DFT results

InGaZnO4:Ce (R3m, 11.1% substitution on the In site, [Ce] = 1.4×10²¹ cm⁻³), ordered uncharged dopants in a crystal with separate gallium and zinc layers, r2SCAN-optimized lattice of the undoped material, spin-orbit effects ignored by LAK on r2SCAN geometries (remark: not checked against measurements; dopant states pin the Fermi level, so the carrier count is an estimate) → mean energy of the second-lowest majority-spin Ce f level in the conduction band (above the valence band edge) 4.43 eV, bottom of the second-lowest majority-spin Ce f level in the conduction band (above the valence band edge) 4.24 eV, top of the second-lowest majority-spin Ce f level in the conduction band (above the valence band edge) 4.58 eV, filling of the second-lowest majority-spin Ce f level in the conduction band 0.0 %, share on Ce of the second-lowest majority-spin Ce f level in the conduction band 87 %